First-principles data

added Y atom in a-LaAlO₃, charge +3, mean over cells / r²SCAN (remark: a learned potential made the glass) / Bader charge of Y (at the transition state of migration): 2.12 e / net spin moment (at the transition state of migration): 0.0 μB / distance from Y to its nearest atom (at the transition state of migration): 2.10 Å / strain energy of the glass (at the transition state of migration): 7.61 eV
cubic Y2O3 (Ia-3), Zr on Y's site next to a vacancy of O, charge +1, on the Y site with 6 O at 2.25 to 2.33 Å, atom: Y with 5 O at 2.23 to 2.29 Å, 2.3 Å from the defect / r²SCAN / Bader charge of Y (ground state): 2.08 e / change in the Bader charge of Y (from the perfect crystal): -0.13 e
added Y atom in a-W₂C, relaxed from the largest voids, mean over sites / r²SCAN (remark: a learned potential made the glass) / Bader charge of Y (at rest): 1.57 e / Bader volume of Y (at rest): 12.7 Å³ / magnetic moment of Y (at rest): 0 μB / distance from Y to its nearest atom (at rest): 2.29 Å
added Y atom in a-Ta₃N₅, charge +3, mean over cells' lowest sites / r²SCAN (remark: a learned potential made the glass) / Bader charge of Y: 2.16 e / net spin moment: 0.0 μB
zirconium silicide (ZrSi₂) (Cmcm), Y diffusion via vacancies, on Zr's site, paired with a vacancy of Zr, axes c < a < b / r²SCAN / Bader charge of Y (in the lowest state): 1.49 e / magnetic moment of Y (in the lowest state): 0 μB / relaxation volume (in the lowest state): -0.6 Å³ / shortest Y-Si distance (in the lowest state): 2.78 Å / shortest Y-Zr distance (in the lowest state): 3.61 Å
an extra Y atom in amorphous ZrO2, charge +3, mean over cells / r²SCAN (remark: a learned potential made the glass) / Bader charge of Y (at the start of migration): 2.25 e / net spin moment (at the start of migration): 0.0 μB / distance from Y to its nearest atom (at the start of migration): 2.20 Å / strain energy of the glass (at the start of migration): 3.90 eV
alpha-Al2O3 (R-3c), Ca on Al's site next to Y on Al's site, charge -1, atom: Y with 9 O at 2.04 to 3.07 Å, part of the defect / r²SCAN / Bader charge of Y (ground state): 2.16 e